First-principles data

According to r2SCAN+rVV10, K6Br5Cl (space group C2/m) has a K 3p orbital occupancy per atom of 6.0, a potassium 3p band centre (filled states only, valence band top at zero) of -11.38 eV, a Br 4p orbital occupancy per atom of 5.8, a bromine 4p band centre (filled states only, valence band top at zero) of -0.47 eV, a Cl 3p orbital occupancy per atom of 5.8 and a chlorine 3p band centre (filled states only, valence band top at zero) of -0.90 eV.

According to r2SCAN meta-GGA, neptunium-237 Mössbauer spectra of RbNpS2O8 (space group P21/c) has an isomeric shift of Np referred to NpAl2 of 38 mm/s.

According to r2SCAN meta-GGA, VSbO4 (space group I41md) has an electron DOS mass mde of 0.24 m_e, a conduction band effective density of states Nc at 300 K of 2.9e+18 cm^-3, an energy of the next same-spin conduction band above the lowest conduction band of 1.22 eV, a separation between the spin-up and spin-down conduction band minima of 0.26 eV, a mh* of 3.1 m_e and an effective hole mass for density of states calculations of 3.4 m_e.

At the r2SCAN+rVV10 shifted to the HSE06 gap level, Cr2MgS4 (space group P-3m1) shows a n(0) of 2.80, an optical dielectric constant of 7.85, an index of refraction at 589 nm of 3.19, a long-wavelength birefringence of 0.206, a birefringence at a wavelength of 589 nm of 0.223 and a photon energy at which the direct absorption coefficient reaches 1 μm⁻¹ of 2.40 eV.

According to r2SCAN+rVV10, AcNaSe2 (space group R-3m) has a VB1–VB2 splitting of 0.08 eV.

According to r2SCAN meta-GGA, Sc3RhPt3 (space group R-3) has an average volume per atom of 17 Å3/atom.

At the r2SCAN+rVV10 level, CuBrCl4 (space group C2/c) shows a hole band mass in a direction inclined at 9° to [100] of 1.7 m_e, a hole effective mass at 9° from the normal to the ab plane of 16 m_e and a mh* (∥ b) of 17 m_e.

According to r2SCAN meta-GGA, Au3Sr3Ge2 (space group Cmcm) has an average volume per atom of 27 Å3/atom.

At the r2SCAN shifted to the HSE06 gap level, UCuCa2S5 (space group Cmc21) shows a n(0) of 2.49, an optical dielectric constant of 6.20, an index of refraction at 589 nm of 2.86, a long-wavelength birefringence of 0.262, a birefringence at a wavelength of 589 nm of 0.572 and a photon energy at which the direct absorption coefficient reaches 1 μm⁻¹ of 1.78 eV.

According to HSE06 hybrid DFT, Fr3OsO4 (space group I4/mmm) has a calculated direct gap Eg^dir of 1.75 eV.

According to r2SCAN+rVV10, ordered NaIn1.5Ga0.5Br3 (space group C2/m) has a VB1–VB2 splitting of 0.72 eV.

According to r2SCAN+U, PdFeBi2O6 (space group P21/c) has a mean Bader charge on bismuth atoms of 1.98 e, a mean Bader charge on iron atoms of 1.88 e, a mean Bader charge on palladium atoms of 1.21 e and a mean Bader charge on oxygen atoms of -1.18 e.

According to r2SCAN meta-GGA, BaSrLa2Ir (space group P4/mmm) has an ε1 at 633 nm of -1.0 and an ε2 at 633 nm of 16.

At the r2SCAN meta-GGA level, TiPtZn2 (space group F-43m) shows an avg. Bader vol. (Ti) of 9.8 Å3, an avg. Bader vol. (Pt) of 22.6 Å3 and an avg. Bader vol. (Zn) of 12.9 Å3.

At the r2SCAN meta-GGA level, Nb2Gd4Na2K2O13 (space group C2/c) shows an electron band mass of 24.00 m_e.

According to r2SCAN meta-GGA, ZrPt6Al (space group P4/mmm) has a calculated Eg (with SOC) of 0.00 eV.

At the r2SCAN meta-GGA level, Zn2Au2Sc3 (space group Cmmm) shows a Fermi-level DOS including spin-orbit effects of 0.81 per eV per atom.

At the r2SCAN+rVV10 level, NaBiPo2 (space group R-3m) shows an electron band mass of 0.09 m_e.

According to r2SCAN meta-GGA, Ag4Cu3 (space group I4/mmm) has an intraband plasma frequency of 8.52 eV, a root mean square (RMS) electron velocity on the Fermi surface of 12.2 ×10⁵ m/s, an interconnect figure of merit ρλ of 8.49 ×10⁻¹⁶ Ω m², a smallest intraband plasma frequency of 8.49 eV, a plasma frequency along the direction where it is highest of 8.53 eV and a ρλ product along the best axis of 8.19 ×10⁻¹⁶ Ω m².

At the r2SCAN+U level, V2Mn8Ba7O10F23 (space group Cmmm) shows an average volume per atom of 15 Å3/atom.

According to r2SCAN+U, Rb2CuC2O6 (space group C2/m) has an O 2p orbital occupancy per atom of 4.8 and an oxygen 2p band centre (filled states only, valence band top at zero) of -3.21 eV.

According to r2SCAN meta-GGA, LaMnCuSi2 (space group I-4m2) has an ε1 at 633 nm of 5.8 and an ε2 at 633 nm of 20.

At the r2SCAN+rVV10 level, Sn2AgCaSe4 (space group P2/m) shows an unscreened Drude ħω_p of 2.68 eV, a minimum principal-axis bare plasma energy ħω_p,min of 2.43 eV, a lowest plasmon frequency of 15.30 eV, a solar absorptivity of the opaque material of 65 %, a luminous transmittance T_lum for a 10 nm thin film of 46 % and a bandwidth of hyperbolic dispersion of 0.00 eV.

According to r2SCAN meta-GGA, Ta2Fe (space group I4/mmm) has a 450 nm reflectance of 58 %, a 550 nm reflectance of 58 %, a 633 nm reflectance of 61 % and a 650 nm reflectance of 61 %.